formula  space group  system  theory  remark  result
AsCa2MgSb  Cmc2_1  -  optB88-vdW  -  calculated largest energy gap near the Fermi level 1.089 eV; calculated HOMO-LUMO gap 1.089 eV
Hf3N8Sc4Ta  R-3m  sulfur substitutional on nitrogen (next to 3 Hf and 3 Sc), 1 out of 16  r2SCAN meta-GGA  -  a-axis length 6.397 Å; unit-cell parameter c 15.75 Å; ⟨d⟩ from the doped site to its 6 NNs 2.403 Å; relative change in volume per atom 2.965 %
Au5Hf  C2/m  -  BEEF-vdW  -  N(E) within ~0.4 eV of E_F 0.432 states/eV per atom
Li2MgS2Se2Zr  P2/m  -  AM05  -  average electron effective mass 0.30 mₑ
As2Ni7Te  I4/mmm  -  DFT-LDA  -  N(E) within ~0.2 eV of E_F 0.724 states/eV per atom
Ba2LaRuO6  R-3  N substituting for O, 1 in 18  optB88-vdW  not the ground state  calculated HOMO-LUMO gap 0.029 eV
Ir3Ge  I4/mcm  (101) surface, 4.4 Å film  TM  doubtful: it includes the strain energy of another functional's geometry  surface energy per unit area 2.4 J/m^2
IrScY  Pnma  (0 0 1) surface, 4.3 Å thick  vdW-DF3-opt2  -  work function 3.0 eV
Zr3V3C  Fd-3m  Mo substituting for V (site 1 of 2), 1 in 12  DFT-LDA  -  N(E) within ~0.4 eV of E_F 1.178 states/eV per atom
Zr6RuIn  R-3  neutral In vacancy, 32-atom cell, from the pure elements  optB88-vdW  doubtful: it includes the strain energy of another functional's geometry  E_f 3.2 eV
BaBiIn3  I4mm  (1 0 0) surface, 7.3 Å thick  HSE06 hybrid DFT  doubtful: the cells may differ in a second way, such as a distortion that only some of them made, so their differences needn't come from the stated change  work function 3.6 eV
CN4Ti5  I4/mmm  (1 1 0) surface, 8.4 Å thick  r2SCAN meta-GGA  -  surface energy per unit area 1.5 J/m^2